According to B2GP-PLYP-D3(BJ)//ωB97X-D3(BJ), the reaction Sc(OH)2(g) → Sc(OH)(g) + OH(g) (remark: not checked against measurements) has a bond dissociation energy at 0 K of 5.22 eV.
At the r2SCAN+rVV10 level, the reaction HfCp(NMe2)3 → Hf(C5H5)(NMe2)2* + NMe2* (HfCp(NMe2)3 = (cyclopentadienyl)tris(dimethylamido)hafnium) at a full inhibitor layer of 1,3-dimethylimidazol-2-ylidene (bound by IMe → C5H7N2* + ½ H2; 3.4 per nm²), less one molecule per cell, on clean (111) surface of copper (A = 1.48 nm² per cell) (remark: the inhibitors move aside, over an unknown barrier) shows a Bader charge of the reacting Cu atom at the transition state of 0.19 e, a Bader charge of the reacting Hf atom at the transition state of 2.23 e and a Bader charge of the reacting N atom at the transition state of -1.10 e.